Simulation summary

When a C atom (in a molecule with no bond to the surface; bonded to 2 H, N and C; one of 2 alike) of intact adsorbed SiMe3(NEt2) on amorphous SiO₂ surface at a coverage of 4.1 OH per nm² (coverage 0.69 per nm²) is calculated with PBEsol ΔSCF on r2SCAN+rVV10 geometries (remark: its lab check passed, but had no case like this; one small patch, and a learned potential made the glass; the surface is metastable, as it has a lower form; at best metastable, as a reacted form is lower), the core-level C 1s binding energy (from the vacuum level of the adsorbate-free surface, calibrated to one measured line) is 291.46 eV.
We ran PBEsol on rescaled r2SCAN geometries on the O-S pair, with O interstitial and S substituting off-center for Al, in aluminum (Al) (space group Fm3̄m, No. 225) (108-site supercell, 2.79 Å apart, sharing no host neighbours, O beside 3 Al, S beside 3 Al) (remark: not checked against measurements; takes r2SCAN's k-mesh correction, which is too large for this functional; may include binding to the vacancy beside S) and found that its binding energy (positive if they attract) is 0.058 eV.
We ran r2SCAN+rVV10 on polar orthorhombic (Pca21) ZrO₂ (stress-free) and found that its mean static permittivity (at fixed strain) is 25.0, its static permittivity along the long axis a (at fixed strain) is 21.4, its static permittivity along b (at fixed strain) is 26.9 and its static permittivity along the polar axis c (at fixed strain) is 26.7.
We ran r2SCAN+rVV10 on wurtzite AlN with Mg on 16.7% of the cation sites and Ti on 16.7% of the cation sites ((0001) film at -1% biaxial strain, one quasi-random Al32Mg8Ti8N48 cell, single domain) (remark: this method missed its lab check) and found that its piezoelectric constant d33,f of a clamped film (along its normal) is 5.54 pm/V.
We ran r2SCAN with spin–orbit coupling + Boltzmann transport with a constant mean free path on CaPdCd₂ (space group Pnma, No. 62) (r2SCAN structure, axes c < a < b) (remark: the same calculation in r2SCAN missed its lab check; the mean Hall coefficient's sign depends on the scattering that is assumed) and found that its ordinary weak-field Hall coefficient at 295 K (negative if electron-like) (field along a) is -0.400 ×10⁻¹⁰ m³/C, its ordinary weak-field Hall coefficient at 295 K (negative if electron-like) (field along b) is -1.01 ×10⁻¹⁰ m³/C, its ordinary weak-field Hall coefficient at 295 K (negative if electron-like) (field along c) is 3.69 ×10⁻¹⁰ m³/C and its ordinary weak-field Hall coefficient at 295 K (negative if electron-like) (averaged over directions) is 0.761 ×10⁻¹⁰ m³/C.
When a (110)-oriented SrTiO₃/BaZrO₃ perovskite superlattice (1 and 1 cation planes in turn, stress-free) is calculated with HSE06 on r2SCAN+rVV10 geometries (remark: not checked against measurements), the energy relative to 0.5 perovskite SrTiO3 + 0.5 perovskite BaZrO3 is 143.9 meV per formula unit.
We ran CCSD(T)//PBE0-D3(BJ) on the gas-phase reaction Pt(acac)2 → Pt(CH3C(O)CHCO)(acac) + CH3 (acac: acetylacetonate) (remark: not checked against measurements) and found that its reaction enthalpy at 298 K is 335.7 kJ/mol.
We ran PBE0-D3(BJ)//ωB97X-D3(BJ) on gaseous HfCp2Br2 (name: dibromobis(cyclopentadienyl)hafnium) (remark: not checked against measurements) and found that its vertical ionization energy is 8.22 eV, its adiabatic ionization energy is 8.07 eV, its vertical electron affinity is 0.41 eV, its adiabatic electron affinity is 0.83 eV and its anion vertical detachment energy is 1.08 eV.
When H_i defect in amorphous In-Zn oxide, cation ratio In:Zn = 1:1 (162-atom sample no. 5) is calculated with HSE06 + transition-state theory with r2SCAN prefactors (remark: a learned potential made the glass; the activation energy is too high, to judge by measurements), the log10 of the defect's diffusivity in cm²/s (charge +1, at 100 °C) is -19.0, the log10 of the defect's diffusivity in cm²/s (charge +1, at 200 °C) is -15.1, the log10 of the defect's diffusivity in cm²/s (charge +1, at 300 °C) is -12.6 and the log10 of the defect's diffusivity in cm²/s (charge +1, at 400 °C) is -10.8.
We ran RPBE ΔSCF on r2SCAN+rVV10 geometries on a C atom (in CH3S; bonded to 3 H and S) of reacted MeSH (split into CH3S (on Mo) and H (on Mo)) on clean Mo(110) surface (coverage 0.89 per nm²) (remark: not checked against measurements; other products may be lower) and found that its core-level C 1s binding-energy shift (relative to C bonded to 3 H and S in gaseous MeSH, after adding the adsorbate-free surface's work function) is -2.20 eV.
We ran ωB97M-V//ωB97X-D3(BJ) on the gas-phase dissociative electron attachment e⁻ + YCp3 → YCp2 + Cp⁻ (remark: not checked against measurements) and found that its thermochemical threshold energy at 0 K is 2.39 eV.
We ran DFT-HSE06 on C substituting for O in α-aluminium oxide (charge -1, spin 1/2, about C2 symmetry, nucleus: Al with 6 O at 1.86 to 1.96 Å, 4.67 Å from the atom with the most spin, mean of 2 alike) (remark: the isotropic part lacks core polarization) and found that its principal ²⁷Al hyperfine value (smallest in size) is 8.02 MHz, its principal ²⁷Al hyperfine value (middle in size) is 8.04 MHz and its principal ²⁷Al hyperfine value (largest in size) is 10.9 MHz.
We ran DFT-HSE06 on interstitial Ti in β-Ga2O3 (space group C2/m) (remark: a lower state may be missing; this method missed its lab check on levels) and found that its zero phonon line (hole capture at charge +3) is 2.87 eV, its relaxation energy (hole capture at charge +3) is 1.43 eV, its mean phonon energy (hole capture at charge +3) is 71 meV, its classical barrier to nonradiative capture (hole capture at charge +3) is 0.37 eV, its emission peak if radiative (hole capture at charge +3) is 1.44 eV and its emission width at 300 K (hole capture at charge +3) is 0.80 eV.
When oxygen atoms randomly occupying nitrogen lattice sites in tantalum mononitride (TaN) (space group P6̄m2, No. 187) (5.9 per 100 lattice sites, or 12% of the N sites) is calculated with DFT-PBEsol, the density is 15.2 g/cm³ and the volume change from the perfect crystal with as many sites (uncertain by 0.5 points or more) is 0.3 %.
We ran DFT-r2SCAN on a vacancy of Si in beta-Si3N4 (space group P63/m) (charge -2, on the N site with 3 Si at 1.73 Å) (remark: such values missed their lab check) and found that its initial-state N 1s binding-energy shift from the perfect crystal (one atom 1.2 Å from the defect's centre) is 0.25 eV, its initial-state N 1s binding-energy shift from the perfect crystal (one atom 2.3 Å from the defect's centre) is -0.79 eV, its initial-state N 1s binding-energy shift from the perfect crystal (mean over 2 atoms 2.7 Å from the defect's centre) is -3.39 eV, its initial-state N 1s binding-energy shift from the perfect crystal (one atom 2.8 Å from the defect's centre, the lower in value of 2 sorts there) is -0.67 eV, its initial-state N 1s binding-energy shift from the perfect crystal (one atom 2.8 Å from the defect's centre, the higher in value of 2 sorts there) is 0.64 eV and its initial-state N 1s binding-energy shift from the perfect crystal (mean over 4 atoms 2.9 Å from the defect's centre) is -0.97 eV.
We ran DFT-PBEsol on Mn at the symmetric (112̄1)[11̄00] tilt GB in Ru (hcp) (substituting for Ru, 1.19 solute atoms per nm²) and found that its magnetic moment of the Mn solute is 2.25 μB.